Calculations on FeCoO2 (P2/m) with PBEsol (remark: doubtful: the average over energy may be far from the value at the Fermi level itself, and can even change the other way) yield a density of states within about 0.4 eV of the Fermi level of 0.593 states/eV per atom. With r2SCAN, we obtain for HfWCr$_2$N$_4$ (P3m1, No. 156) (remark: doubtful) a density of states within about 0.4 eV of the Fermi level of 0.549 states/eV per atom. Calculations on Ga$_6$Co$_6$Mg (P6/mmm, No. 191) with PBEsol yield a density of states within about 0.4 eV of the Fermi level of 0.966 states/eV per atom, a spin polarisation near the Fermi level of -49.75 % and a largest spin moment on one atom of 0.566 μB. Calculations on AlGaPt$_{10}$P$_2$ (Pmmm, No. 47) ([100] axis strained uniaxially by +3%) with WC yield a density of states within about 0.4 eV of the Fermi level of 0.204 states/eV per atom.